Calculated properties

Mg5Zn (P4/mmm) / r2SCAN / plasma frequency ω$_{p}$: 8.09 eV / root-mean-square Fermi velocity: 11.5 ×10⁵ m/s / product of electrical resistivity ρ and carrier mean free path λ: 9.01 ×10⁻¹⁶ Ω m² / minimum plasma energy ħω_p: 7.99 eV / largest intraband plasma frequency: 8.28 eV / electrical resistivity times electron mean free path (ρ·λ) for transport along the best axis: 8.63 ×10⁻¹⁶ Ω m²
monoclinic Cu$_{4}$Y$_{3}$Si$_{2}$ (C2/m, monoclinic) / r2SCAN / plasma frequency ω$_{p}$: 3.49 eV / root-mean-square Fermi velocity: 4.71 ×10⁵ m/s / product of electrical resistivity ρ and carrier mean free path λ: 21.6 ×10⁻¹⁶ Ω m² / minimum plasma energy ħω_p: 2.98 eV / largest intraband plasma frequency: 3.86 eV / electrical resistivity times electron mean free path (ρ·λ) for transport along the best axis: 18.8 ×10⁻¹⁶ Ω m²
rhombohedral PuMn$_{2}$Ba$_{2}$N$_{6}$ (R$\bar{3}$m, rhombohedral) / r2SCAN / plasma frequency ω$_{p}$: 0.60 eV / root-mean-square Fermi velocity: 1.32 ×10⁵ m/s / product of electrical resistivity ρ and carrier mean free path λ: 222 ×10⁻¹⁶ Ω m² / minimum plasma energy ħω_p: 0.08 eV / largest intraband plasma frequency: 0.73 eV / electrical resistivity times electron mean free path (ρ·λ) for transport along the best axis: 150 ×10⁻¹⁶ Ω m²
Nb2MnFe3 (P63/mmc) / r2SCAN / plasma frequency ω$_{p}$: 2.25 eV / root-mean-square Fermi velocity: 1.90 ×10⁵ m/s / product of electrical resistivity ρ and carrier mean free path λ: 21.0 ×10⁻¹⁶ Ω m² / minimum plasma energy ħω_p: 1.78 eV / largest intraband plasma frequency: 2.45 eV / electrical resistivity times electron mean free path (ρ·λ) for transport along the best axis: 18.2 ×10⁻¹⁶ Ω m²
Zr8N7 (C2/m) / r2SCAN / plasma frequency ω$_{p}$: 3.75 eV / root-mean-square Fermi velocity: 4.85 ×10⁵ m/s / product of electrical resistivity ρ and carrier mean free path λ: 18.5 ×10⁻¹⁶ Ω m² / minimum plasma energy ħω_p: 3.41 eV / largest intraband plasma frequency: 3.97 eV / electrical resistivity times electron mean free path (ρ·λ) for transport along the best axis: 16.4 ×10⁻¹⁶ Ω m²
tetragonal Bi$_{4}$Pd$_{15}$Mg (P4/mmm, tetragonal) / r2SCAN / plasma frequency ω$_{p}$: 2.75 eV / root-mean-square Fermi velocity: 3.42 ×10⁵ m/s / product of electrical resistivity ρ and carrier mean free path λ: 25.1 ×10⁻¹⁶ Ω m² / minimum plasma energy ħω_p: 1.99 eV / largest intraband plasma frequency: 3.06 eV / electrical resistivity times electron mean free path (ρ·λ) for transport along the best axis: 20.5 ×10⁻¹⁶ Ω m²
Mg2AgIn (I4/mmm) / r2SCAN / plasma frequency ω$_{p}$: 7.61 eV / root-mean-square Fermi velocity: 12.1 ×10⁵ m/s / product of electrical resistivity ρ and carrier mean free path λ: 10.8 ×10⁻¹⁶ Ω m² / minimum plasma energy ħω_p: 7.41 eV / largest intraband plasma frequency: 7.71 eV / electrical resistivity times electron mean free path (ρ·λ) for transport along the best axis: 10.5 ×10⁻¹⁶ Ω m²
Pd8GeSb2 (Immm) / r2SCAN / plasma frequency ω$_{p}$: 3.64 eV / root-mean-square Fermi velocity: 5.11 ×10⁵ m/s / product of electrical resistivity ρ and carrier mean free path λ: 20.5 ×10⁻¹⁶ Ω m² / minimum plasma energy ħω_p: 3.33 eV / largest intraband plasma frequency: 4.14 eV / electrical resistivity times electron mean free path (ρ·λ) for transport along the best axis: 16.1 ×10⁻¹⁶ Ω m²